DFT-r2SCAN gives delta-phase Y4Zr3O12 a harmonic mean of the directional hole effective masses of 1.130 m₀.
MACE-MPA-0 (machine-learned potential) predicts that Ge1 La2 Ru2 Si1 [P4mm] has a GH of 36.73 GPa, an E_VRH of 89.07 GPa, a C11 of 158.9 GPa, a C12 of 67.23 GPa, a C13 of 21.99 GPa and a C33 of 42.26 GPa.
DFT-HSE06 gives LiCu2TaS4 [P-42m] an electron effective mass of 1.04 m₀.
DFT-HSE06 gives a Se dopant on a Mg site in magnesium cyanamide [R-3m] (Se doping level: 12.5%) a calculated max. energy gap near EF of 2.889 eV and a calculated E_gap (HOMO-LUMO) of 2.889 eV.
DFT-HSE06 predicts that the (11-20) B1 Ga3 N2 P2 surface [P3m1] (8.3 Å thick film) has a calculated direct band gap of 1.573 eV.
HSE03 predicts that the (111) In1 Ti3 surface [Pm-3m] (9.5 Å thick film) has a work function of 4.3 eV.
SevenNet-0 (machine-learned potential) predicts that the (101) Ag1 Al4 surface [I4/mmm] (8.5 Å thick film) has a surface energy of 0.6 J/m².
DFT-PBEsol gives the (100) surface of MnFeSi2 [P21] (4.4 Å film) an average nearest-neighbor distance ⟨dNN⟩ of 2.309 Å, a separation of the film's two opposite outermost atomic planes of 2.975 Å and a separation of the closest pair of atoms of 2.283 Å.
DFT-HSE06 gives LiDySe2 [R-3m] a near-Fermi-level density of states (DOS, window half-width ≈ 0.2 eV) of 0.675 states/eV per atom, a DOS spin polarization near EF of -99.95 % and a highest spin moment of any atom of 4.884 Bohr magnetons.
DFT-HSE06 predicts that the (11-20) Ba1 Ga1 surface [P6_3/mmc] (14.0 Å thick film) (remark: doubtful: it includes the strain energy of another functional's geometry) has a surface energy of 0.5 J/m².
DFT-HSE06 gives Ba3 K1 Nb4 O12 [P4/mmm] a near-Fermi-level density of states (DOS, window half-width ≈ 0.4 eV) of 0.195 states/eV per atom.
DFT-PBEsol predicts that a Zn dopant on a Ga site in Ga1 Mg5 Sn1 [P4/mmm] (1/8 substitution) has a substitution energy E_sub of 0.3 eV.
TM gives Mo substituting for Ag in AgAlTe2 [I-42d] (1 in 8) (remark: doubtful: it includes the strain energy of another functional's geometry) a substitution energy E_sub of 3.3 eV.
DFT-r2SCAN gives Fe2 Mn5 Ni3 [Cmmm] (remark: doubtful: this method may have relaxed the cell to another structure than the given one) a B0 of 139 GPa.
PET-OMat-S (machine-learned potential) gives Ga2 Mn1 Ni3 [P-3m1] (remark: without LO-TO splitting) a highest Γ-point phonon frequency of 249 cm^-1.
HSEsol predicts that N2 Te1 Zr2 [P6_3/mmc] has a near-Fermi-level density of states (DOS, window half-width ≈ 0.4 eV) of 0.065 states/eV per atom.
optB86b-vdW predicts that the (001) Cl4 Sr1 Zn1 surface [I4_1/a] (14.3 Å thick film) (remark: doubtful: it includes the strain energy of another functional's geometry) has a surface energy of 0.4 J/m².
DFT-r2SCAN gives a Pb dopant on a Sn site in Ca1 Cu1 Sn1 [Pnma] (1/8 substitution) a near-Fermi-level density of states (DOS, window half-width ≈ 0.4 eV) of 0.400 states/eV per atom.
DFT-r2SCAN gives an Al dopant on a Cd site in a sheet of cadmium iodide (1/12 substitution) a length of lattice vector a of 4.276 Å, a vertical height h between the lowest and highest atoms of 3.438 Å, a mean distance between the dopant and its 6 nearest neighbours of 2.959 Å and a relative change in area per atom of -0.544 %.
DFT-r2SCAN gives NaCl-type uranium monobismuthide (remark: doubtful) a B0 of 52 GPa.
DFT-r2SCAN predicts that N substituting for O in Sr2ScRuO6 [R-3] (1 in 18) (remark: not the ground state) has a length of lattice vector a of 5.659 Å, a cell parameter along the c axis of 13.85 Å, a mean distance between the dopant and its 2 nearest neighbours of 1.993 Å and a volumetric strain based on volume per atom of 0.472 %.
DFT-HSE06 gives an Y dopant on a W site in monoclinic nickel tungstate (1/4 substitution) (remark: not the ground state) a calculated max. energy gap near EF of 1.264 eV, a calculated E_gap (HOMO-LUMO) of 1.264 eV, a net magnetic moment of the simulation cell (spin only) of 5 Bohr magnetons and a highest spin moment of any atom of 1.720 Bohr magnetons. Experimentally, undoped NiWO4 (wolframite, P2/c) has a band gap of 2.97 eV.
r2SCAN+rVV10 gives a neutral N vacancy (site 1 of 4) in Al2B5N7 [Cm] (70-atom cell) a net magnetic moment of the simulation cell (spin only) of 1 Bohr magnetons and a highest spin moment of any atom of 0.124 Bohr magnetons.
DFT-PBEsol gives a neutral vacant Mg site (site 1 of 2) in Hf1 Mg2 N4 Ti1 [P2/m] (cell size N_atoms = 32) a calculated max. energy gap near EF of 0.723 eV and a calculated E_gap (HOMO-LUMO) of 0.000 eV.